Simulation summary

Q: What does DFT-r2SCAN give for Si-site W at the (110) twin boundary in NiSi (MnP structure type) (one solute atom per 0.68 nm²) (remark: not checked against measurements)?
A: The energy of the solute at its most stable segregation site minus that on a substitutional site in bulk NiSi is -1.41 eV.